Pt2PdGe [Fmmm], cell parameters taken from Pt2NiGe | DFT (PBEsol) (remark: doubtful) | resistivity at 300 K 37.3 μΩ cm
Ca2PtAu3 [R-3m], cell parameters taken from Ca2PtNi3 | DFT (PBEsol) | resistivity at 300 K 15.0 μΩ cm
CuLa2N2 [I4/mmm] | DFT (PBEsol) | resistivity at 300 K 19.5 μΩ cm
ordered Zr0.5Ti0.5NbN [Pm] | DFT (r2SCAN) | resistivity at 300 K 43.9 μΩ cm
V6IrAl [Pm-3] | DFT (PBEsol) | resistivity at 300 K 68.1 μΩ cm
niobium diphosphide [Immm] | DFT (r2SCAN) (remark: doubtful) | resistivity at 300 K 61.3 μΩ cm
BaAuCdGe2 [I-4m2] | DFT (r2SCAN) | resistivity at 300 K 27.6 μΩ cm
CoPd2Si6 [P-3m1] | DFT (PBEsol) | resistivity at 300 K 20.7 μΩ cm